DFT results

The arsenic-iron pair (As(N)–Fe(Ga)) in gallium(III) nitride (GaN) (charge 0, spin 5/2, about C3v symmetry, nucleus: Ga with 3 N at 1.93 to 1.94 Å and 1 As at 2.27 Å, 3.8 Å from the atom with the most spin, mean of 3 alike) was studied in PBEsol on HSE06 geometries, where its quadrupole coupling eQVzz/h of ⁶⁹Ga equals 6.49 MHz and its net spin on the atom (in its Voronoi cell) equals 0.033 electrons.
Within PBEsol on HSE06 geometries, the carbon-lithium pair (C(O)–Li(i)) in beta-gallia (C2/m) (charge 0, spin 1/2, on the O site with 4 Ga at a mean 2.01 Å, about C1 symmetry, nucleus: Ga with 5 O at 1.89 to 2.14 Å, 1 C at 2.00 Å and 1 Li at 2.27 Å, 2.0 Å from the atom with the most spin) (remark: this charge is never the stable one) is found to have a quadrupole coupling eQVzz/h of ⁶⁹Ga of -48.7 MHz and a net spin on the atom (in its Voronoi cell) of -0.001 electrons.